Bi<sub>4</sub>Se<sub>4</sub>I<sub>3</sub>Cl (Cm) was studied in DFT (LDA), where its volume equals 31.8 Å³ per atom.

Within PET-MAD-S 1.6 (machine-learned potential), GaB<sub>2</sub>NSb<sub>2</sub> (P3m1) is found to have a volume of 16.2 Å³ per atom.

Within DFT-r2SCAN, AgRbK2OI2 (I4mm) is found to have a heat of formation of -1.26 eV atom⁻¹.

Within PBEsol+DMFT, YTi5Al4 (P4/mmm) (on the lattice of YSc5Al4) is found to have a calculated band gap of 0.00 eV.

cubic CaSiO<sub>3</sub> perovskite (ε<sub>biax</sub> = +4.5% in the (110) plane) was studied in DFT-PBEsol (remark: without LO-TO splitting), where its highest optical phonon frequency at Γ equals 691 cm^-1.

Within DFT-HSE06, Ti2Ru3Sb2 (R3m) is found to have a calculated band gap of 1.09 eV.

LaRu<sub>2</sub>Si<sub>2</sub>N (I4/mmm) was studied in HISS (remark: without LO-TO splitting), where its highest optical phonon frequency at Γ equals 1004 cm^-1.

Ga<sub>3</sub>Al<sub>3</sub>P<sub>2</sub>Sb<sub>4</sub> (P3m1) (uniaxial strain ε = -1.5% along [11-20]) was studied in PET-OMat-S (machine-learned potential), where its volume equals 26.7 Å³ per atom.